Computed values

compound	space group	system	functional	heat of solution of Ti [eV]	heat of solution of Ti at saturation [eV]	change of volume by one atom of Ti [Å³]
ScHf4N5	R-3m	Ti as a dilute alloying solute	r2SCAN	-2.13	0.00	-3.3